Calculated properties

DFT (r2SCAN) predicts that the (111) Heusler Au2InY surface (outermost layer half a plane of In, subsurface Au) has a work function Φ of 4.34 eV.
DFT (r2SCAN) predicts that a random alloy of V1.5Sb0.5O5 (C2/c) has an energy of mixing of 1.1 meV per atom, an Ω (regular solution model) of 0.020 eV per shared site, a crystallographic density D_x of 4.87 g/cm³ and a relative excess volume V^E/V_Vegard of 0.5 %.
DD-RSH-CAM gives a zinc dopant on a silicon site in low quartz (O2Si) a zero-phonon line for electron capture in charge state -1 of 5.42 eV, a relaxation energy E_rel (electron capture, initial charge -1) of 1.71 eV, a ⟨ħω⟩ (e⁻ capture, initial q = -1) of 92 meV, a Huang–Rhys factor (lower bound) for electron capture in the -1 charge state of 18.5, a classical activation energy for non-radiative electron capture by a centre of charge -1 of 2.01 eV and a peak emission energy E_em for electron capture at charge -1 (if radiative) of 3.71 eV.
DFT (r2SCAN) predicts that a neutral Sc vacancy in Sc5TiCu6 (Immm) (site 4j at 0.5 0 0.16, Sc-rich) has an energy of formation of 1.65 eV.
DFT (r2SCAN) predicts that the (110) surface of VIr3 (Pm-3m) (ending in VIr over 2 Ir) has a work function Φ of 4.24 eV.
DFT (r2SCAN) gives the (100) surface of TiNbIr2 (P4/mmm) (ending in half a plane of Ir over TiNb) a work function Φ of 4.20 eV.
r²SCAN with HSE06 band edges gives a niobium dopant on a titanium site in Cs3LiO16Ti7 (P1, #1) (on the 1a site, fractional coordinates 0.28, 0.4, 0.37) an emission bandwidth at 300 K for hole capture by a center of charge 0 of 0.66 eV.
r²SCAN with HSE06 band edges gives a vanadium antisite on the scandium site in scheelite-type O4ScV (at the allowed chemical potentials that minimize its formation energy) an energy of defect formation with the Fermi level at the gap centre of 0.90 eV.
r²SCAN+rVV10 with HSE06 band edges predicts that a lithium dopant on a cadmium site in CdMgSe2 (P3m1, #156) has a number of unpaired electrons in the +1 charge state of 0.00, a number of unpaired electrons in the 0 charge state of 1 and a number of unpaired electrons in the -1 charge state of 0.00.
hybrid DFT (HSE06) predicts that C on Al's site next to Ga on Al's site in alpha-Al2O3 (R-3c) (remark: C_Al–Ga_Al(-4) has rearranged away from the named sites; the host may rearrange around C_Al–Ga_Al(-4); C_Al–Ga_Al(-4) may not be converged) has a metastable transition level (3-/4-) above E_v of 5.84 eV and a metastable transition level (3-/4-) below E_c of 2.26 eV.
DFT (r2SCAN) predicts that the (210) cubic perovskite FeO3Sr surface (Pm-3m, #221) (outermost layer half a plane of SrO, subsurface FeO2) has a surface relaxation Δz of the outer Sr atoms (relative to the slab center, outward positive) of -0.26 angstrom and a surface relaxation Δz of the outer O atoms (relative to the slab center, outward positive) of -0.12 angstrom.
r²SCAN with HSE06 band edges gives F on O's site in Sc(TeO3)F (Pnna) (site 8e at 0.06 0.55 0.59) an emission bandwidth at 300 K for hole capture by a center of charge 0 of 0.79 eV.
DFT (r2SCAN) gives a random substitutional alloy of (Cu0.75P0.25)2O (Pn-3m, #224) (remark: The cell didn't keep the structure that is given, since its atoms moved up to 2.7 Å from their sites and it was strained by 6%, so its values are those of a distorted form) an avg. interatomic distance for bonded Cu–O pairs of 2.08 angstrom and an avg. interatomic distance for bonded P–O pairs of 2.34 angstrom.
DFT (r2SCAN) predicts that the (111) GaGeMn surface (P4/nmm, #129) (outermost layer GaGe, subsurface 2 Mn) has an isotropic part of the surface stress tensor (positive for tension) of 0.8 N/m.
r²SCAN with HSE06 band edges gives Co on Zn's site in ZnMo2O7 (P21) a full width at half maximum of the emission band at 300 K for electron capture at charge +1 of 0.63 eV.
RPA+ on r²SCAN's orbitals predicts that interstitial tin (Sn_i) diffusion in GaP (zinc-blende, neutral) has an energy barrier for migration in three dimensions of 1.06 eV.
r²SCAN with HSE06 band edges predicts that a hafnium dopant on a lutetium site in Lu2O5Zr (Cmcm, #63) has a number of unpaired electrons in the +1 charge state of 0.00, a number of unpaired electrons in the 0 charge state of 1 and a number of unpaired electrons in the -1 charge state of 0.00.
DFT (r2SCAN) predicts that the (133) BaCu2P4 surface (Fddd, #70) (outermost layer CuP2, subsurface P) has a surface energy of 0.64 J m-2.
r²SCAN+rVV10 with HSE06 band edges gives a nickel dopant on a copper site in BiCuO2 (P2_1/m, #11) (at the allowed chemical potentials that minimize its formation energy) an energy of defect formation with the Fermi level at the gap centre of 1.12 eV.
r²SCAN with HSE06 band edges gives a copper dopant on a beryllium site in Be2N3P (Cmc2_1, #36) a zero-phonon line for electron capture in charge state 0 of 3.46 eV, a relaxation energy E_rel (electron capture, initial charge 0) of 0.62 eV, a ⟨ħω⟩ (e⁻ capture, initial q = 0) of 99 meV, a Huang–Rhys factor (lower bound) for electron capture in the 0 charge state of 6.2, a classical activation energy for non-radiative electron capture by a centre of charge 0 of 3.27 eV and a peak emission energy E_em for electron capture at charge 0 (if radiative) of 2.84 eV.
r²SCAN+rVV10 with HSE06 band edges gives a cobalt dopant on a copper site in BaCuSe3Y (Cmcm, #63) (at the allowed chemical potentials that minimize its formation energy) (remark: further charges may be stable) an energy of defect formation with the Fermi level at the gap centre of 0.26 eV.
PBE0 gives a germanium dopant on a lanthanum site adjacent to a germanium dopant on a lanthanum site in hexagonal La2O3 a transition level (2+/0) above E_v of 3.35 eV and a transition level (0/2-) above E_v of 3.95 eV.
DFT (r2SCAN) predicts that the (0001) surface of SrMg2N2 (P-3m1) (ending in Mg over N) has a depth of empty surface states below the conduction band minimum of 0.88 eV and an isotropic part of the surface stress tensor (positive for tension) of 3.2 N/m.
hybrid DFT (HSE06) predicts that the (100) Al3CaLaO7 surface (Cmm2, #35) (outermost layer half a plane of O, subsurface La2Al2O4, from the bulk band edges) has an electron affinity of 1.20 eV.
hybrid DFT (HSE06) predicts that Mg on Cu's site in Cu2HfTe2Se (C2/m) (site 4i at 0.05 0 0.16) has a donor level (+/0) above E_v of 0.82 eV and a donor level (+/0) below E_c of 0.07 eV.
DFT (r2SCAN) gives the (10-11) calcite-type BGaO3 surface (outermost layer half a plane of Ga, subsurface O) an occupied surface-state energy relative to the VBM of 0.70 eV, a depth of empty surface states below the conduction band minimum of 0.11 eV and an isotropic part of the surface stress tensor (positive for tension) of 0.1 N/m.
DFT (r2SCAN) gives the (001) AgSr surface (Pnma, #62) (outermost layer half a plane of AgSr, subsurface AgSr) a surface energy of 0.58 J m-2.
DFT (r2SCAN) gives the (100) surface of Ca3Zn9Al2 (Immm) (ending in Ca3Zn9Al2 over Ca3Zn9Al2) a surface energy of 1.03 J m-2.
r²SCAN with HSE06 band edges predicts that a thulium dopant on a cadmium site in CdGe2P4Zn (I-4, #82) (remark: 4f levels left out) has a donor level (+/0) above E_v of 1.69 eV and a donor level (+/0) below E_c of 0.16 eV.
hybrid DFT (HSE06) gives the (110) BeGeSb2 surface (I-42d, #122) (outermost layer Sb, subsurface BeGe, from the bulk band edges) an ionization energy of 4.84 eV.
r²SCAN with HSE06 band edges predicts that a germanium monovacancy in yavapaiite-type BaGeO8P2 has a zero-phonon line for electron capture in charge state -3 of 2.25 eV, a relaxation energy E_rel (electron capture, initial charge -3) of 1.45 eV, a ⟨ħω⟩ (e⁻ capture, initial q = -3) of 108 meV, a Huang–Rhys factor (lower bound) for electron capture in the -3 charge state of 13.3 and a classical activation energy for non-radiative electron capture by a centre of charge -3 of 0.11 eV.
DFT (r2SCAN) gives cobalt dissolved at low concentration in Al3Ti (I4/mmm, #139) (remark: it replaces Al) a heat of solution ΔH_sol at the solubility limit of 0.66 eV, a volume change of -5.1 Å³ per solute atom and a μ_solute of 1.6 μB.